With r²SCAN+rVV10, we obtain for ZrIn3 (I4/mmm) a B0 of 89 GPa.

With PBEsol, we obtain for GaZr6N4 (Cmcm) an average volume per atom of 14.0 Å³ per atom.

Calculations on interstitial H in stannite Cu2HgSnSe4 (I-42m) with a hydrogen-like model (on r²SCAN's band mass) (remark: a hydrogen-like estimate) yield a donor level below the CBM of 0.01 eV and a depth ΔE of the deepest defect level from the closer of Ec and Ev of 0.01 eV.

Calculations on SrInBi2 (P4/nmm) with r²SCAN+rVV10 yield a theoretical density of 8.11 g/cm³, an E_hull (compound itself excluded from the hull) of 86 meV per atom, a cohesive energy of 2.91 eV per atom and a DOS at the Fermi level of 0.39 per eV per atom.

Calculations on CTe7S16 (R-3m) with HSE06+D3 yield a calculated energy gap of 0.00 eV.

With r²SCAN, we obtain for CuAu-ordered Ga2AsP (P-4m2) a formation energy from the elements of -0.48 eV per atom.

With r²SCAN, we obtain for Li2CaSnO4(001) surface (I-42m) (remark: may be polar) a specific surface energy of 1.90 J m-2.

Calculations on the (112) surface of La2CoO4 (P42/ncm) with r²SCAN yield a specific surface energy of 0.96 J m-2.

With r²SCAN, we obtain for La2O2Te(103) surface (I4/mmm) a specific surface energy of 0.68 J m-2.

Calculations on Ti4TaGe3(111) surface (I4/mcm) with r²SCAN yield an electron work function of 4.24 eV.

With r²SCAN, we obtain for SnIrSe (P21/c) a theoretical density of 10.59 g/cm³, an E_hull (compound itself excluded from the hull) of 11 meV per atom and a cohesive energy of 4.76 eV per atom.

Calculations on the (111) surface of Ni2GeSi (P21/m) (no spin) with r²SCAN yield an electron work function of 4.66 eV.